Sb2 Se1 Te2 (space group P2_1/m), neutral selenium vacancy, 40-atom cell by rVV10 => computed HOMO-LUMO energy gap ΔE_HL 0.097 eV